compound	symmetry	system	functional	result
tetragonal PtCoN	P4/mmm	-	r²SCAN	cell volume per atom 11 Å³ per atom
rhombohedral Al$_4$Zn	R$\bar{3}$m	(0001) slab	r²SCAN	γ$_{surf}$ 0.8 J/m2
ErAl$_3$Ge$_3$(11$\bar{2}$3) surface	R$\bar{3}$	-	RPBE	RPBE-calculated adsorption energy E$_{ads}$ for OH -0.94 eV; Cl adsorption energy (RPBE) -1.40 eV; difference in adsorption energy (Cl minus OH) calculated with the RPBE functional -0.46 eV
monoclinic TaHfO$_3$N	P2$_1$/c	-	r²SCAN	density 10.53 g cm⁻³; energy relative to competing phases 3 meV atom⁻¹; atomization energy per atom 7.59 eV per atom
hexagonal LuB$_3$C$_3$	P$\bar{6}$2m	-	r²SCAN	computed min. direct gap 0.99 eV
BaLaPd4GeSi3	P4/mmm	-	r²SCAN	cell volume per atom 20 Å³ per atom
orthorhombic AlCuPt$_4$	Cmmm	(010) slab	GGA-PBEsol	WF 5.6 eV
tetragonal HfCu$_2$O$_4$	I4$_1$/a	-	r²SCAN+U	incompressibility 220 GPa
cubic TiGe	Fm$\bar{3}$m	-	r²SCAN	incompressibility 117 GPa
Hf3C2N	P-3m1	-	r²SCAN	G 201 GPa; Young's modulus 479 GPa
LiTb4Ni	Cmc21	(010) surface	r²SCAN	γ$_{surf}$ 0.9 J/m2
cubic Pd$_6$Mg$_2$B	Fm$\bar{3}$m	(111) slab, slab: large	RPBE	C adsorption energy (RPBE) 3.21 eV; RPBE-calculated adsorption energy E$_{ads}$ for CH$_3$ 0.82 eV; difference in adsorption energy (C minus CH$_3$) calculated with the RPBE functional 2.39 eV
AcVO4	I41/amd	neutral O vacancy, O-rich	r²SCAN	defect formation energy 5.7 eV
rhombohedral ordered ScSe$_{0.5}$S$_{0.5}$	R3m	(01$\bar{1}$2) slab	RPBE	RPBE molecular adsorption energy of N$_2$ -1.37 eV
tetragonal MgCsAs	P4/nmm	(001) slab	r²SCAN+rVV10	semilocal ionization energy 1.52 eV; depth of the conduction band minimum below the vacuum level in semilocal DFT 0.15 eV
cubic BiK$_3$S$_3$	P2$_1$3	-	r²SCAN	incompressibility 17 GPa
orthorhombic Pt$_7$Rh$_9$Ta$_4$	Pmm2	-	r²SCAN	magnetization M 0.0 μB/atom
monoclinic ordered CuSiAsSe$_{0.25}$S$_{0.75}$	Pm	-	HSE06	computed E$_g$ (with SOC) 1.17 eV
tetragonal Pd$_{16}$Ta$_5$Ti$_7$	P4/mmm	interstitial C (C$_\text{i}$)	r²SCAN	binding energy of an extra carbon atom to the host lattice 1.11 eV; volume change on inserting one C atom 7.4 Å³
orthorhombic ordered Hf$_{0.4}$Zr$_{0.6}$Ge	Cmcm	-	r²SCAN	formation energy per atom -0.8 eV per atom
hexagonal GaY$_4$N$_3$	P6$_3$/mmc	-	r²SCAN	incompressibility 123 GPa
W2Pt	P4/nmm	(001) surface, slab: large	r²SCAN	r2SCAN-calculated adsorption energy E$_{ads}$ for H$_2$O -0.49 eV; r2SCAN-calculated adsorption energy E$_{ads}$ for NH$_3$ -0.95 eV; r²SCAN relative adsorption energy ΔΔE_ads(H$_2$O − NH$_3$) 0.46 eV
monoclinic Pd$_5$Se$_2$	C2/c	-	r²SCAN	density 9.97 g cm⁻³; energy relative to competing phases 38 meV atom⁻¹; atomization energy per atom 3.85 eV per atom; DOS at the Fermi level 0.52 per eV per atom
monoclinic Sr$_4$ON$_2$	P2/m	-	r²SCAN	cell volume per atom 22 Å³ per atom
Mg8Si7PoF48	P-1	-	r²SCAN	computed VBM–CBM gap 6.4 eV
monoclinic AlYSr$_2$Li$_4$SiN$_6$	Cm	-	r²SCAN	density 3.73 g cm⁻³; energy relative to competing phases 66 meV atom⁻¹; atomization energy per atom 4.52 eV per atom
Ti4Pd20AgAu11In4	P2/m	-	r²SCAN	G 45 GPa; Young's modulus 123 GPa
tetragonal BeZnGe$_2$N$_4$	I$\bar{4}$	-	r²SCAN	electronic part of the relative permittivity at the r²SCAN level 5.32
orthorhombic ScYLaSrO$_5$Cl	Pcca	-	r²SCAN+rVV10	density 5.06 g cm⁻³; energy relative to competing phases 69 meV atom⁻¹; atomization energy per atom 6.65 eV per atom
tetragonal RaBa$_3$SrO$_9$	P4/nmm	(001) slab	HSE06, with the vacuum from r²SCAN	ionization energy of the lowest-energy surface (HSE06) 5.11 eV
orthorhombic MoBa$_2$O$_5$	Pnma	-	r²SCAN+U	cell volume per atom 15 Å³ per atom
cubic AcP (actinium phosphide)	Fm$\bar{3}$m	start: r²SCAN	G₀W₀@r²SCAN	minimum over k of E$_c$(k) − E$_v$(k) in r2SCAN-based G0W0 0.76 eV; ΔE$_g$ (direct minus fundamental, G0W0 from r²SCAN) 0.15 eV